Simulation summary

amorphous SiO2 surface bearing 4.1 OH groups per nm², reaction O-H* + Hf(NMe2)4 → O-Hf(NMe2)3* + HNMe2 (Hf(NMe2)4 = tetrakis(dimethylamido)hafnium) at a full inhibitor layer of butyltrihydroxysilane (bound by Si(nBu)(OH)3 + H* → SiC4H11O2* + H2O; 2.8 per nm²), less one molecule per cell,, cell footprint 1.45 nm², gas pressure set to 10 Pa / transition-state theory on rev-vdW-DF2//r2SCAN+rVV10 (remark: not checked against measurements; from a constrained structure, not a true saddle; one patch of a glass that a learned potential made; the slab has a lower form; with estimated vibrations) / lg(r_net / s⁻¹) per site, competing pathways excluded, T = 150 °C: 4.1 / lg(r_net / s⁻¹) per site, competing pathways excluded, T = 250 °C: 4.1 / lg(r_net / s⁻¹) per site, competing pathways excluded, T = 350 °C: 4.0
bare ruthenium(0001), reaction MoCl5 → MoCl4* + Cl* at a full inhibitor layer of trimethoxy(propyl)silane (bound by Si(nPr)(OMe)3 → SiC6H15O3* + ½ H2; 1.9 per nm²), less one molecule per cell,, cell footprint 1.57 nm², gas pressure set to 10 Pa / transition-state theory on rev-vdW-DF2//r2SCAN+rVV10 (remark: not checked against measurements; other bonds change too; the product can fall back, so it assumes a further step that takes 1 s; with estimated vibrations) / lg(r_net / s⁻¹) per site, competing pathways excluded, T = 250 °C: 4.1 / lg(r_net / s⁻¹) per site, competing pathways excluded, T = 400 °C: 3.7 / lg(r_net / s⁻¹) per site, competing pathways excluded, T = 550 °C: 3.3
β-Si3N4(0001) with 6.0 OH and 6.0 NH per nm², carrying the product of O-H* + Ru(tmm)(CO)3 → O-Ru(CO)3(tmm·H)*, reaction Ru(CO)3(tmm·H)* + H2 → RuH(CO)3* + tmm·H2, cell footprint 1.50 nm², gas pressure set to 10 Pa / transition-state theory on ωB97M-V//r2SCAN+rVV10 (remark: not checked against measurements; the slab has a lower form; with estimated vibrations) / lg(r_net / s⁻¹) per site, competing pathways excluded, T = 150 °C: -13.7 / lg(r_net / s⁻¹) per site, competing pathways excluded, T = 250 °C: -10.5 / lg(r_net / s⁻¹) per site, competing pathways excluded, T = 350 °C: -8.4 / lg(r_net / s⁻¹) per site, competing pathways excluded, T = 450 °C: -6.8
bare tungsten(110), reaction HfI4 → HfI3* + I* at a full inhibitor layer of ethanol (bound by EtOH → C2H5O* + ½ H2; 6.7 per nm²), less one molecule per cell,, cell footprint 1.48 nm², gas pressure set to 10 Pa / transition-state theory on r2SCAN+rVV10 (remark: not checked against measurements; a lower path may exist; from a constrained structure, not a true saddle; the inhibitors move aside, over an unknown barrier; the product can fall back, so it assumes a further step that takes 1 s; the reference layer relaxed to a lower form; the top may be a constrained point on the way into the layer; with estimated vibrations) / lg(r_net / s⁻¹) per site, competing pathways excluded, T = 150 °C: -6.1 / lg(r_net / s⁻¹) per site, competing pathways excluded, T = 250 °C: -7.7 / lg(r_net / s⁻¹) per site, competing pathways excluded, T = 350 °C: -8.7